First-principles data

* zinc blende Si0.5Ge0.5, S(Si), an ordered alloy, charge +1, spin 1/2, about Td symmetry, nucleus: S with 4 Ge at 2.51 Å, part of the defect, 2.51 Å from the atom with the most spin: DFT-HSE06 (remark: the isotropic part lacks core polarization) ³³S principal hyperfine coupling constant of smallest magnitude 374 MHz, principal component of A(³³S) with the second-largest magnitude 374 MHz, largest-magnitude principal component of A(³³S) 374 MHz